Formula; Case; Functional; Remark; net Ni atom uptake per ALD cycle at 100 °C [atoms/nm²]; net Ni atom uptake per ALD cycle at 200 °C [atoms/nm²]; net Ni atom uptake per ALD cycle at 300 °C [atoms/nm²]
thermal atomic layer deposition of nickel on Ni(111) from bis(ethylcyclopentadienyl)nickel and then NH3; doses: 10 Pa for 2 s then 100 Pa for 10 s, with 5 s purges; a mean-field microkinetic model on rev-vdW-DF2 (worse than guessing on published processes); "this model missed its lab check; the model has no sink for the precursor's carbon, so any that stays limits growth; saturation is unsure, as dense layers rebuild the surface; no growth of Ni, with solid C favoured; that may be false, as this functional puts deposition too far uphill"; 0.00; 0.00; 0.00